compound & symmetry & system & functional & remark & result \\
\hline
Al4V2O11 & P321 & - & r²SCAN+U & - & density 3.38 g/cm³; energy above competing phases 94 meV/atom \\
tetragonal NaBeSb & P4/nmm, No. 129 & - & HSE06 hybrid DFT & - & computed band gap 1.01 eV \\
tetragonal K2PdI4 & P4/mmm, No. 123 & - & DFT (PBEsol) & - & volume 40.8 Å³ per atom \\
monoclinic NaLu2HF6 & C2/m, No. 12 & - & r2SCAN meta-GGA & - & volume 12.4 Å³ per atom \\
Ba4Cd5Bi8 & C2/m & no spin & r2SCAN meta-GGA & - & computed band gap 0.00 eV \\
trigonal Ba2CoTiO6 & P-3m1, No. 164 & - & r²SCAN+U & - & computed least direct gap 1.77 eV \\
monoclinic Li10Be2O7 & C2, No. 5 & - & DFT (PBE) & - & volume 8.8 Å³ per atom \\
LiFeSi2O6 & P32 & - & r²SCAN+U & - & magnetic moment 0.00 μB per atom \\
half-Heusler ZrPtSn & - & temperature: 1600 & PET-MAD, by classical dynamics at 300 K & - & linear thermal expansion at 300 K in dynamics under a universal potential 8.7 10⁻⁶/K \\
orthorhombic Pd3S & Cmcm, No. 63 & - & r2SCAN meta-GGA & - & formation energy -0.27 eV per atom \\
rhombohedral ordered W0.75Mo0.25SI & R3m, No. 160 & - & HSE06 hybrid DFT & - & computed least direct gap 1.95 eV \\
trigonal TaMnSb2 & P-3m1, No. 164 & - & r²SCAN with spin-orbit coupling in second variation & - & anisotropy constant K in r2SCAN -7.37 MJ/m³; anisotropy energy per magnetic atom in r2SCAN -4.016 meV; orbital moment of the most magnetic atom in r2SCAN 0.065 μB \\
rhombohedral HgPtCl6 & R3, No. 146 & - & r²SCAN+rVV10 & - & magnetic moment 0.00 μB per atom \\
tetragonal Zr10Fe10Si10H9 & P-4, No. 81 & double counting: fixed, kelvin: 600 & PBEsol+DMFT at 600 K with a fixed double counting, paramagnetic & - & paramagnet's gap by DMFT 0.0 eV; mass enhancement by DMFT 2.9; electronic heat capacity coefficient γ by DMFT, per formula unit 424.6 mJ/(mol K²); paramagnet's largest lasting local moment along one axis by DMFT 1.4 μB; largest instantaneous local moment along one axis by DMFT 2.14 μB \\
hexagonal ScPt2Al & P63/mmc, No. 194 & - & r2SCAN meta-GGA & - & computed band gap 0.00 eV \\
monoclinic NaErO2 & C2/c, No. 15 & - & DFT (PBE) & 4f moments left out & magnetic moment 0.00 μB per atom \\